hydrogen interstitial (H_i) in a-InGaZnO4 quenched at a rate of 270 K/ps, 168-atom sample no. 2, Fermi level at the conduction band minimum, against ½H2 / HISS (remark: a learned potential made the glass; the activation energy is too high, to judge by measurements) / E_form,min + E_mig (long-range), charge +1: 0.69 eV